Computed values

Compound & System & Functional & Remark & Initial-state contribution to the Zn 1s binding energy shift from the average over Zn atoms in the defect-free film [eV] & Initial-state contribution to the Zn 1s binding energy shift, referenced to the same atom with no defect present [eV] \\
\hline
amorphous gallium zinc oxide with an atomic Ga:Zn ratio of 1:5 & Zn atom (bonded to 4 O; 3.56 Å from the defect) at an O vacancy holding two H (charge 0; as two H on metals; the missing O was bonded to 1 Ga and 3 Zn; nearest metals Ga at 1.6 Å, Zn at 2.1 Å, Zn at 2.2 Å, Zn at 3.0 Å and Zn at 3.5 Å) & DFT (r2SCAN) & not checked against measurements; a learned potential made the glass; includes a lasting rearrangement of the glass; with the core hole its sign may differ & 0.21 & 0.03 \\